Calculated properties

[HSE06 hybrid DFT] diamond cubic Si [Fd-3m], C on Si's site next to N on Si's site, charge 0, spin 1/2, about C3v symmetry, nucleus: Si with 1 C at 1.90 Å and 3 Si at 2.38 to 2.41 Å, 1.9 Å from the atom with the most spin, mean of 3 alike (remark: sensitive to the k-mesh; rough, as it's sensitive to the k-mesh; the isotropic part lacks core polarization): principal ²⁹Si hyperfine value (smallest in size) = 33.6 MHz, principal ²⁹Si hyperfine value (middle in size) = 34.4 MHz, principal ²⁹Si hyperfine value (largest in size) = 36.4 MHz
[HSE06 hybrid DFT] 3C-SiC [F-43m], O on C's site, 3C polytype, charge +1, spin 1/2, about Td symmetry, nucleus: Si with 3 C at 1.84 Å and 1 O at 2.02 Å, with the most spin, mean of 4 alike (remark: the cell is far too small for this state; the isotropic part lacks core polarization): principal ²⁹Si hyperfine value (smallest in size) = -3.81 MHz, principal ²⁹Si hyperfine value (middle in size) = -3.81 MHz, principal ²⁹Si hyperfine value (largest in size) = -19.6 MHz